DFT results

When CuGdOSe [#129] is calculated with SevenNet-0 (machine-learned potential), the shear modulus (Hill average) is 26.14 GPa, the Young's modulus (Hill average) is 71.03 GPa, the elastic constant C11 is 152.5 GPa, the elastic constant C12 is 58.02 GPa, the elastic constant C13 is 58.63 GPa and the elastic constant C33 is 107.6 GPa.
When PSnF7 [P-1] is calculated with rVV10, the shear modulus (Hill average) is 13.99 GPa, the Young's modulus (Hill average) is 36.04 GPa and the Poisson's ratio (Hill average) is 0.288.
We ran PET-OMat-S (machine-learned potential) on MoRu2RhAl2 [P4mm] and found that its shear modulus (Hill average) is 99.04 GPa, its Young's modulus (Hill average) is 257.8 GPa, its elastic constant C11 is 328.0 GPa, its elastic constant C12 is 127.6 GPa, its elastic constant C13 is 189.1 GPa and its elastic constant C33 is 282.1 GPa.
We ran r2SCAN on Sr2RhH5 [I4mm] and found that its shear modulus (Hill average) is 30.24 GPa, its Young's modulus (Hill average) is 74.05 GPa, its elastic constant C11 is 78.87 GPa, its elastic constant C12 is 32.19 GPa and its elastic constant C13 is 21.61 GPa.
We ran SevenNet-l3i5 (machine-learned potential) on AsGa6P2Sb3 [#156] (on the lattice of Al6P2AsSb3) and found that its shear modulus (Hill average) is 24.12 GPa, its Young's modulus (Hill average) is 61.95 GPa, its elastic constant C11 is 80.96 GPa, its elastic constant C12 is 32.79 GPa, its elastic constant C13 is 28.07 GPa and its elastic constant C33 is 90.79 GPa.
When Al2As3Ga [#156] is calculated with r2SCAN, the shear modulus (Hill average) is 45.87 GPa, the Young's modulus (Hill average) is 114.4 GPa, the Poisson's ratio (Hill average) is 0.247, the Vickers hardness (empirical estimate) is 6.927 GPa and the longitudinal speed of sound in a polycrystal is 5.683 km/s.
We ran r2SCAN on Pb2SrTe3 [#71] and found that its shear modulus (Hill average) is 22.59 GPa, its Young's modulus (Hill average) is 56.94 GPa, its Poisson's ratio (Hill average) is 0.260, its longitudinal speed of sound in a polycrystal is 3.200 km/s and its transverse speed of sound in a polycrystal is 1.822 km/s.
We ran MACE-MPA-0 (machine-learned potential) on Fe4Ge4Hf2Ta [#71] and found that its shear modulus (Hill average) is 71.77 GPa, its Young's modulus (Hill average) is 190.1 GPa, its Poisson's ratio (Hill average) is 0.324, its longitudinal speed of sound in a polycrystal is 5.049 km/s, its transverse speed of sound in a polycrystal is 2.576 km/s and its elastic Debye temperature is 351.0 K.
We ran SevenNet-0 (machine-learned potential) on MgHf2C [R3m] (on the lattice of MgTi2C) and found that its shear modulus (Hill average) is 36.09 GPa, its Young's modulus (Hill average) is 98.44 GPa, its elastic constant C11 is 213.5 GPa, its elastic constant C12 is 117.6 GPa, its elastic constant C13 is 89.39 GPa and its elastic constant C33 is 125.3 GPa.
We ran MACE-MPA-0 (machine-learned potential) on Ca2CrN3 [P-1] and found that its shear modulus (Hill average) is 41.25 GPa, its Young's modulus (Hill average) is 105.8 GPa, its Poisson's ratio (Hill average) is 0.282, its longitudinal speed of sound in a polycrystal is 6.244 km/s, its transverse speed of sound in a polycrystal is 3.440 km/s and its elastic Debye temperature is 475.5 K.
When AgF2H [#166] is calculated with PBEsol, the shear modulus (Hill average) is 2.96 GPa, the Young's modulus (Hill average) is 8.68 GPa, the elastic constant C11 is 46.69 GPa, the elastic constant C12 is 41.52 GPa and the elastic constant C13 is 49.59 GPa.
We ran PET-OMat-S (machine-learned potential) on GeLi2MgTe4 [#82] and found that its shear modulus (Hill average) is 10.91 GPa, its Young's modulus (Hill average) is 28.48 GPa, its elastic constant C11 is 33.36 GPa, its elastic constant C12 is 18.31 GPa, its elastic constant C13 is 20.38 GPa and its elastic constant C33 is 34.50 GPa.
We ran r2SCAN on Al3Co2W [#123] (remark: doubtful) and found that its shear modulus (Hill average) is 67.95 GPa, its Young's modulus (Hill average) is 182.4 GPa, its Poisson's ratio (Hill average) is 0.343, its longitudinal speed of sound in a polycrystal is 5.801 km/s, its transverse speed of sound in a polycrystal is 2.839 km/s and its elastic Debye temperature is 408.4 K.
When Bi2CaLi2Na2 [#166] is calculated with vdW-DF-C09, the shear modulus (Hill average) is 19.12 GPa, the Young's modulus (Hill average) is 46.03 GPa, the elastic constant C11 is 56.77 GPa, the elastic constant C12 is 11.45 GPa and the elastic constant C13 is 13.46 GPa.
We ran MACE-MPA-0 (machine-learned potential) on Al10Co2NbTaTi2 [#139] (remark: doubtful: this method may have relaxed the cell to another structure than the given one) and found that its shear modulus (Hill average) is 55.14 GPa, its Young's modulus (Hill average) is 145.0 GPa, its elastic constant C11 is 262.9 GPa, its elastic constant C12 is 43.52 GPa, its elastic constant C13 is 87.02 GPa and its elastic constant C33 is 212.0 GPa.
We ran SevenNet-0 (machine-learned potential) on Rh4S3Sb4Se [#146] and found that its shear modulus (Hill average) is 28.99 GPa, its Young's modulus (Hill average) is 80.11 GPa, its elastic constant C11 is 154.3 GPa, its elastic constant C12 is 96.53 GPa, its elastic constant C13 is 94.14 GPa and its elastic constant C33 is 138.7 GPa.
We ran PET-MAD-S 1.6 (machine-learned potential) on Al5Ru6Sn [#65] and found that its shear modulus (Hill average) is 106.1 GPa, its Young's modulus (Hill average) is 270.1 GPa, its Poisson's ratio (Hill average) is 0.273, its longitudinal speed of sound in a polycrystal is 6.274 km/s, its transverse speed of sound in a polycrystal is 3.507 km/s and its elastic Debye temperature is 484.6 K.
We ran SevenNet-0 (machine-learned potential) on Mg2Se2TeZn [#119] and found that its shear modulus (Hill average) is 17.04 GPa, its Young's modulus (Hill average) is 45.37 GPa, its elastic constant C11 is 72.58 GPa, its elastic constant C12 is 23.60 GPa, its elastic constant C13 is 37.35 GPa and its elastic constant C33 is 62.17 GPa.
We ran SevenNet-0 (machine-learned potential) on Bi2LiO6Os [#146] and found that its shear modulus (Hill average) is 24.10 GPa, its Young's modulus (Hill average) is 62.71 GPa, its elastic constant C11 is 109.5 GPa, its elastic constant C12 is 59.32 GPa, its elastic constant C13 is 26.22 GPa and its elastic constant C33 is 63.37 GPa.
When Ga2AlAsN2 [C2221] is calculated with PBEsol, the shear modulus (Hill average) is 69.70 GPa, the Young's modulus (Hill average) is 177.4 GPa, the Poisson's ratio (Hill average) is 0.273, the Vickers hardness (empirical estimate) is 10.52 GPa and the longitudinal speed of sound in a polycrystal is 6.529 km/s.
When LuInC3N6 [R3] is calculated with MACE-MPA-0 (machine-learned potential), the shear modulus (Hill average) is 28.94 GPa, the Young's modulus (Hill average) is 78.62 GPa, the elastic constant C11 is 99.91 GPa, the elastic constant C12 is 55.95 GPa, the elastic constant C13 is 89.37 GPa and the elastic constant C33 is 298.6 GPa.
When Al3CoCu2 [#123] is calculated with PET-OMat-S (machine-learned potential), the shear modulus (Hill average) is 50.93 GPa, the Young's modulus (Hill average) is 135.5 GPa, the elastic constant C11 is 157.3 GPa, the elastic constant C12 is 129.7 GPa, the elastic constant C13 is 114.3 GPa and the elastic constant C33 is 169.6 GPa.
We ran MACE-MPA-0 (machine-learned potential) on La3Sb8Y5 [#166] and found that its shear modulus (Hill average) is 33.11 GPa, its Young's modulus (Hill average) is 82.69 GPa, its elastic constant C11 is 96.72 GPa, its elastic constant C12 is 29.15 GPa, its elastic constant C13 is 39.24 GPa and its elastic constant C33 is 85.28 GPa.
We ran r2SCAN on K6H2ClF3 [Cm] and found that its shear modulus (Hill average) is 13.12 GPa, its Young's modulus (Hill average) is 32.88 GPa, its Poisson's ratio (Hill average) is 0.253, its longitudinal speed of sound in a polycrystal is 4.371 km/s and its transverse speed of sound in a polycrystal is 2.513 km/s.